Simulation summary

C6H5Cl3KNO5Ru (space group P-1) by r2SCAN+rVV10 => layer thickness z_max − z_min from atomic coordinates 10.56 Å, bulk layer spacing d 8.74 Å, min. interlayer contact length 2.12 Å
Zr5Al4 (space group P6_3/mcm), neutral Al vacancy, Al-rich growth, Wyckoff site 2b at x = 0, y = 0, z = 0 by r²SCAN => formation enthalpy 1.45 eV